[PBE] C40 TaSi₂ [No. 180], (0001) surface, 8.8 Å thick film: average nearest-neighbor distance = 2.598 Å, film thickness (nucleus to nucleus) = 6.777 Å, shortest interatomic distance d_min = 2.543 Å
[r²SCAN+rVV10] orthorhombic TlI, sheet, 1L: electron affinity (EA) = 2.2 eV [measured: TlI (Cmcm): electron affinity 3 eV (p-type)]
[MACE-MPA-0 (machine-learned potential)] W₅Mo₂ [No. 69]: V/N = 16 Å³/atom
[LDA] InGaAl₆P₆As₂ [No. 8]: calculated electronic band gap = 1.3 eV
[PBE+D3(BJ)] alpha-SnO: E_f = -1.3 eV/atom [measured: formation enthalpy -68.4 kcal/mol (single crystal, 298 K)]
[rev-vdW-DF2] Ge₄SSeTe₂ [No. 11], sheet, 2L: energy of cleavage = 0.6 J/m²
[PBE+D3(BJ)] ordered Hf₀.₅Zr₀.₅S₂ [No. 11], sheet, 1L: E_f = -1.6 eV/atom
[PBE] GaAlAsSb [No. 25]: V/N = 27 Å³/atom
[PET-OMat-S (machine-learned potential)] NaCl-type ScP, neutral phosphorus vacancy, 32-atom cell, Sc-rich growth conditions: defect formation enthalpy ΔHf = -0.3 eV
[PBEsol0] In₂GaAlSb₄ [No. 8]: calculated smallest direct gap = 1.252 eV
[r²SCAN+rVV10] ordered In₀.₅Ga₀.₅Se [No. 164], sheet, 2L: calculated electronic band gap = 1.5 eV
[r2SCAN] Fe₂CoNi [No. 123], (110) surface, 4.1 Å thick film: magnetic moment = 2.1 Bohr magnetons per atom
[PBEsol] Si₃C, (11-20) film, film thickness ~8 Å: electronic DOS in a window of about ±0.2 eV centered on the Fermi energy = 0.292 states/eV per atom
[revPBE] RuCo2IrSi8 [Cmmm]: electronic DOS in a window of about ±0.4 eV centered on the Fermi energy = 0.382 states/eV per atom
[vdW-DF-cx] SnSi₂CGe₂ [No. 44], (010) surface, 7.7 Å thick film (remark: doubtful: it includes the strain energy of another functional's geometry): E_surf = 1.1 J/m²
[PBE0@PBE] wurtzite BeO [No. 186], (101̄0) surface, 7.0 Å thick film: calculated electronic band gap = 8.0 eV [measured: bulk BeO (P63mc): band gap 10.6 eV]